{"formula": "BN", "sg": "Fmm2", "case": "biaxial ε_∥ = -1.5%, (010) plane", "xc": "rev-vdW-DF2", "longest B–neighbour distance in the first coordination sphere [Å]": 1.428, "relative change in the (010) interplanar spacing [%]": -0.133}
{"formula": "NiB", "sg": "Cmcm", "case": "-2.4% biaxial strain in the (100) plane", "xc": "DFT (PBEsol)", "longest B–neighbour distance in the first coordination sphere [Å]": 1.752, "relative change in the (100) interplanar spacing [%]": 2.903}